{"formula": "PdGe on AlGaAs2(001)", "xc": "r2SCAN with HSE06 band edges", "remark": "this method failed a lab check: a barrier's change between two contacts on one III–V crystal; this method failed a lab check: a barrier's change between two nitrides or other such compounds on Si or Ge", "electron barrier [eV]": 0.946, "hole barrier [eV]": 0.793}
{"formula": "MoSe2/HfNCl bilayer", "xc": "r2SCAN+rVV10 with HSE06 band edges", "electron barrier from the lower sheet into the upper [eV]": 0.307}